{"compound": "grain boundary diffusion of Mg along the Σ5 (310)[001] symmetric tilt grain boundary in fcc Cu", "method": "RPBE", "remark": "the same calculation in r2SCAN missed its lab check", "activation energy Q for diffusion parallel to [1-30], incl. any defect formation [eV]": 1.52}
{"compound": "Ti diffusion along the Σ3(112)[1-10] symmetric tilt GB in fcc Rh", "method": "r2SCAN", "remark": "this method missed its lab check", "activation energy Q for diffusion parallel to [1-10], incl. any defect formation [eV]": 2.64, "activation energy Q for diffusion parallel to [11-1], incl. any defect formation [eV]": 2.66, "activation energy difference relative to bulk diffusion, along the easiest direction [eV]": -1.09, "activation energy in the easiest direction minus the bulk value, plus the segregation energy [eV]": -1.18}